First-principles data

We ran r2SCAN on Sr5La6Nb4O24 (C2/c) and found that its electrons per atom (filled shells, La 5d) is 1.1, its band centre from the valence band top (filled shells, La 5d) is -2.31 eV, its electrons per atom (filled shells, La 4f) is 0.2, its band centre from the valence band top (filled shells, La 4f) is -1.38 eV, its electrons per atom (filled shells, Nb 4d) is 2.5 and its band centre from the valence band top (filled shells, Nb 4d) is -3.24 eV.